Formula	Case	Functional	Result
Ru(0001)-(2×2) with 0.25 ML of O in hcp sites	O atom (bonded to C, and to Ru of the surface) of intact adsorbed acetic acid, coverage 0.99 per nm²	r2SCAN on r2SCAN+rVV10 geometries	ground-state Bader charge of O -1.21 e; Bader charge of O with the core hole (hole charge included) -0.74 e; adsorbate Bader electron gain in the core-hole state (overstates charge transfer) 0.52
InP	O substituting for P complexed with O substituting for P, in its lowest form at each charge	DFT (r2SCAN)	minimum eigenvalue of the elastic dipole tensor P(q = +2), electron chemical potential at the VBM (positive for a defect that expands the host) -13.7 eV; second-largest principal value of the elastic dipole tensor Pij at q = +2 with the Fermi level at the valence band edge (positive sign for expansion) -9.9 eV; highest principal component of the elastic dipole tensor, P_max (charge state +2, Fermi level at the valence band maximum, positive for expansion of the host) -3.9 eV